Calculated properties

We ran DFT-r2SCAN on Al1 Cu1 O8 W2 (C2/c) (remark: doubtful: it includes the strain energy of another functional's geometry) and found that its formation energy is -2.28 eV per atom.
We ran DFT-PBEsol on Nb1 Si2 Zr1 (P2₁/m) and found that its formation energy is -0.82 eV per atom.
We ran DFT-PBE on Ni4SiGe3 (I4mm) and found that its formation energy is -0.26 eV per atom.
When SmNi3Si2 (P6/mmm) is calculated with DFT-PBE, the formation energy is -0.67 eV per atom.
When Zn3SSeTe (Imm2) is calculated with DFT-PBEsol, the formation energy is -0.59 eV per atom.
When BiSbSe2 (P3m1) is calculated with PBE+D3 (remark: doubtful: it includes the strain energy of another functional's geometry), the formation energy is -0.24 eV per atom.
We ran SCAN on Mn1 Rh1 S4 (P2₁/c) (remark: doubtful: it includes the strain energy of another functional's geometry) and found that its formation energy is -0.61 eV per atom.
When ordered Nb₀.₂₅Ta₀.₇₅Si (Pmmm) is calculated with DFT-PBE (remark: doubtful: it includes the strain energy of another functional's geometry), the formation energy is -0.27 eV per atom.
We ran DFT-PBE on Cu1 In1 N2 Rb1 (P-4m2) and found that its formation energy is 0.49 eV per atom.
We ran DFT-PBE on Fe1 Ge4 La1 Ni8 (Fmm2) and found that its formation energy is -0.38 eV per atom.
We ran PET-OMat-S (machine-learned potential) on Ag3 Ge2 Zn3 (Pmm2) and found that its formation energy is 0.08 eV per atom.
We ran MACE-MPA-0+D3(BJ) (machine-learned potential) on HfGeO4 (P-421m) and found that its formation energy is -2.75 eV per atom.
We ran DFT-PBE on Al1 Ru1 Ta1 Ti1 (P4mm) and found that its formation energy is -0.32 eV per atom.
In the lab, NiSe (phase not stated) shows a formation enthalpy of -74.9 kJ/mol (298 K). When NiSe (R3m) is calculated with DFT (LDA) (remark: doubtful: it includes the strain energy of another functional's geometry), the formation energy is -0.33 eV per atom.
When Ga2 O4 Pb1 (Ama2) is calculated with PW91 (remark: doubtful: it includes the strain energy of another functional's geometry), the formation energy is -1.62 eV per atom.
When F1 P1 W1 (P-6m2) is calculated with DFT (LDA) (remark: doubtful: it includes the strain energy of another functional's geometry), the formation energy is -0.53 eV per atom.